According to DFT-PBEsol, orthorhombic Ba3Nb2SnO9 [Cmmm] (keeping the Ba3Ti2SnO9 lattice) has a calculated band-gap energy of 0.00 eV. According to HSE03, rhombohedral IrCo3Si4 [R3] has a calculated band-gap energy of 0.00 eV.